Calculated properties

LaCu2 (1 1 0) (I4_1/amd, No. 141), slab thickness = 12.7 Å by r2SCAN+SOC -> electron work function 3.11 eV
Sr6Pt2Pd (P-31m), (10-10) surface, 12.7 Å film by DFT (r2SCAN) -> electron work function 2.68 eV
CaAuCuGe2 (1 0 0) (I-4m2, No. 119), slab thickness = 6.3 Å by hybrid DFT (HSE06) (remark: doubtful) -> electron work function 4.07 eV
Pd4Sn (Fdd2), (100) surface, 7.2 Å film by DFT (r2SCAN) (remark: doubtful: the cells may differ in a second way, such as a distortion that only some of them made, so their differences needn't come from the stated change) -> electron work function 4.84 eV
Hf2CuSi4 (Cmcm), (001) surface, 9.1 Å film by hybrid DFT (HSE06) -> electron work function 4.45 eV
ZrBi (1 0 1) (P4/nmm, No. 129), slab thickness = 13.4 Å by DFT (PBEsol) -> electron work function 3.49 eV
ZrSnTe2S2, ultrathin sheet by DFT (PBEsol) (remark: doubtful) -> electron work function 5.45 eV
Ti2TaCu6 (10-10) (P6/mmm, No. 191), slab thickness = 12.6 Å by SG4 -> electron work function 4.56 eV
L12 Ni3Fe (Pm-3m), (311) surface, 5.3 Å film by optPBE-vdW -> electron work function 4.75 eV
W2Fe3P (P63/mmc), (10-10) surface, 4.1 Å film by DFT (r2SCAN) -> electron work function 4.83 eV
Tl2CdGeS4 (0 0 1) (I-42m, No. 121), slab thickness = 16.2 Å by DFT (LDA) (remark: doubtful) -> electron work function 5.46 eV
AuCoS2 (0 1 0) (P2/c, No. 13), slab thickness = 9.9 Å by DFT (LDA) -> electron work function 5.24 eV
Sc3RuAg2 (1 1 0) (P4/mmm, No. 123), slab thickness = 4.6 Å by AM05 -> electron work function 3.02 eV
LaRhSb2, slab cut parallel to the (100) plane, ca. 13 Å thick, in the ordered crystal's own setting, outermost La sites occupied by Ce by DFT (r2SCAN) (remark: doubtful) -> electron work function 3.75 eV
CrCo (Pmma), (001) surface, 4.3 Å film by DFT (PBEsol) -> electron work function 4.63 eV
Sc2In2GaN5 (1 0 0) (C2/m, No. 12), slab thickness = 18.4 Å by BLYP -> electron work function 4.63 eV
NpPd2Ge2 (I4/mmm), (100) surface, 4.1 Å film by DFT (LDA) -> electron work function 4.52 eV
SrCu4Sn2 (I4/mcm), (101) surface, 14.0 Å film by DFT (r2SCAN) -> electron work function 3.83 eV
PdAuBi4 (0 1 0) (P2_1/c, No. 14), slab thickness = 10.2 Å by DFT (r2SCAN) -> electron work function 4.08 eV
Ti3V2C5, slab cut parallel to the (010) plane, thickness ~8 Å, Ta replacing the outermost Ti atoms by DFT (r2SCAN) -> electron work function 3.66 eV
Sc2Ir6B (1 1 1) (Fm-3m, No. 225), slab thickness = 9.2 Å by DFT (LDA) -> electron work function 5.01 eV
Ti2Nb2In (C2/m), (110) surface, 12.7 Å film by DFT (PBEsol) -> electron work function 3.72 eV
Ag3Sn (Imm2), (100) surface, 4.7 Å film by DFT (LDA) (remark: doubtful) -> electron work function 4.51 eV
Co2Pd3 (10-11) (R-3m, No. 166), slab thickness = 4.6 Å by DFT (r2SCAN) -> electron work function 4.85 eV
CrMn2Ni (1 1 0) (P4/mmm, No. 123), slab thickness = 8.2 Å by optB88-vdW (remark: doubtful) -> electron work function 4.71 eV
Sr2IrO3 (1 0 0) (Immm, No. 71), slab thickness = 5.5 Å by HSEsol (remark: doubtful) -> electron work function 3.33 eV
YAlC (1 1 0) (Cmcm, No. 63), slab thickness = 16.2 Å by rMS-RPBEl -> electron work function 2.99 eV
MgLaPd2Ge2 (10-10) (P-3m1, No. 164), slab thickness = 11.2 Å by DFT (PBEsol) -> electron work function 4.46 eV
B19′ NiTi (1 0 0), slab thickness = 11.3 Å by MGGAC -> electron work function 3.18 eV
Zr2Nb (0 0 1) (P4/nmm, No. 129), slab thickness = 11.3 Å by DFT (PBEsol) -> electron work function 3.39 eV
Pt2Ag (0001) (P-3m1, No. 164), slab thickness = 14.0 Å by r2SCAN+SOC (remark: doubtful) -> electron work function 5.83 eV
ScAuZnAl, (110) film, about 9 Å thick, with Li for the outermost Zn by DFT (PBEsol) -> electron work function 3.28 eV